gas-phase dissociative electron attachment e⁻ + GeCl3(acac) → GeCl2(acac) + Cl⁻, acac: acetylacetonato
functional: PBE0-D3(BJ)//ωB97X-D3(BJ)
remark: not checked against measurements
reaction threshold energy from thermochemistry at 0 K: -0.15 eV

the gas-phase dissociative ionization e⁻ + BCl(NEtMe) → BCl⁺ + NEtMe + 2 e⁻
functional: B2GP-PLYP-D3(BJ)//ωB97X-D3(BJ)
remark: not checked against measurements
reaction threshold energy from thermochemistry at 0 K: 13.49 eV